formula & system & theory & remark & result \\
\hline
(101) surface of α-cristobalite SiO$_2$ with 4.9 Q³ silanols/nm² & band of the umbrella of CH3 bonded to C (mixed with the wag of CH2 bonded to C and N; 8 modes per cell) at the reacting site after the step O-H* + Hf(NEt2)4 → O-Hf(NEt2)3* + HNEt2, 1.6 nm² surface cell & rev-vdW-DF2 & not checked against measurements; the product may have lower forms & infrared intensity (per cell, field normal to the surface) 16 km/mol \\
hydroxylated m-HfO$_2$(-111) (2.3 terminal OH and 2.3 μ-OH per nm²) & band of the bend of CH bonded to two C and Ru (mixed with the C-C stretch of CH bonded to two C and Ru; the 3rd highest in wavenumber of 4 such; 3 modes per cell) at the reacting site after the step O-H* + Ru(EtCp)(dmpd) → O-Ru(EtCp)* + Hdmpd (dmpd = 2,4-dimethylpentadienyl), 1.3 nm² surface cell & rev-vdW-DF2 & not checked against measurements; the product may have lower forms & infrared intensity (per cell, field normal to the surface) 3.5 km/mol \\
hydroxylated α-Al$_2$O$_3$(0001) (15.3 bridging OH/nm²) & band of the rock of CH3 bonded to Si (mixed with the antisymmetric Si-C stretch of CH3 bonded to Si; the 3rd highest in wavenumber of 3 such; 2 modes per cell) at the reacting site before the step O-SiMe3* + Al2Me6 → O-Al2Me5* + SiMe4 (earlier: SiMe3(NMe2) binds at O-H and loses NMe2 as HNMe2), 1.4 nm² surface cell & PBEsol & not checked against measurements; rough, from few k-points & infrared intensity (per cell, summed over both in-plane directions) 32 km/mol \\
AlN(10-10) surface with each top-layer Al capped by one NH$_2$ and each top-layer N by one H & band of the Al-N stretch of NH2 bonded to Al (mixed with the motion of the slab's own bonds; rock of NH2 bonded to Al; 4 modes per cell) at the reacting site before the step N-H* + Hf(NMe2)4 → N-Hf(NMe2)3* + HNMe2, 0.9 nm² surface cell & PBEsol & not checked against measurements & infrared intensity (per cell, field normal to the surface) 4.2 km/mol \\